DFT results

Within GGA-PBE, the (001) surface of Sc2AlN3 [I4/mmm] (19.6 Å film) is found to have a valence band maximum below the vacuum level of 3.12 eV.
Within DFT-LDA, the point defect Hf_Zr× in ZrHfSe₂Te₂ [P2/m] (relative to the pure elements, supercell of 24 atoms) (remark: doubtful: it includes the strain energy of another functional's geometry) is found to have a ΔEf of 0.24 eV.
Within r²SCAN, vacancy-ordered double perovskite WRb₂Cl₆ [Fm-3m] is found to have an enthalpy of formation of -1.56 eV atom⁻¹. Measurements on it find a formation enthalpy of -1.647 eV/atom (298 K, combustion calorimetry).
Within GGA-PBE, a (110) slab of B2 RuHf (d_slab = 13.6 Å) is found to have a theoretical bandgap energy of 0.00 eV.